Computed values

Task: estimate the r²SCAN ΔSCF result for F on O's site next to Ti on Hf's site in HfZrO4 [Pc] (polar orthorhombic phase, Hf and Zr in alternate (001) planes, charge +1, on the O site with 2 Hf at 2.04 to 2.13 Å and 1 Zr at 2.17 Å, atom: Ti with 6 O at 1.87 to 2.25 Å and 1 F at 2.34 Å, part of the defect) (remark: such values missed their lab check, which had only other elements).
Answer: core-level Ti 2p binding-energy shift (relative to Ti on Hf's site at charge 0) 0.17 eV, initial-state part of the Ti 2p shift (relative to Ti on Hf's site at charge 0) 0.11 eV and final-state (screening) part of the Ti 2p shift (relative to Ti on Hf's site at charge 0) 0.06 eV

Task: estimate the LAK ΔSCF on r²SCAN geometries result for a Ti atom (bonded to 3 O at 1.91 to 2.14 Å and 4 N at 2.07 to 2.58 Å; bonded to the added O; 0.4 Å outside the electrode's outer plane) at O on N's site (in the electrode's outer plane) in a stack of monoclinic ZrO2(010) between TiN(001) electrodes with 5.5 more O per nm² (remark: atoms' shifts narrowly missed their lab check; one small model of the interface).
Answer: core-level Ti 2p binding-energy shift (relative to the same atom without the defect) 0.01 eV

Task: estimate the r²SCAN ΔSCF result for a Ti atom (bonded to 4 N at 2.07 to 2.15 Å and 1 O at 2.14 Å; bonded to the added N; in the electrode's outer plane that the polarization points towards) at interstitial N (1.4 Å outside the electrode's outer plane that the polarization points towards) in a stack of orthorhombic Hf0.5Zr0.5O2 thin film between (111)-oriented TiN electrodes (remark: atoms' shifts narrowly missed their lab check; one small model of the interface; the stack's own moments are left out).
Answer: core-level Ti 2p binding-energy shift (relative to the same atom without the defect) 0.27 eV

Task: estimate the r²SCAN ΔSCF result for Mg on Ti's site next to a vacancy of O in rutile TiO2 [P42/mnm] (charge 0, atom: Ti with 5 O at 1.77 to 1.93 Å, 2.3 Å from the defect) (remark: such values missed their lab check, which had only other elements).
Answer: core-level Ti 2p binding-energy shift (relative to the perfect crystal) -0.31 eV, initial-state part of the Ti 2p shift (relative to the perfect crystal) -0.47 eV and final-state (screening) part of the Ti 2p shift (relative to the perfect crystal) 0.16 eV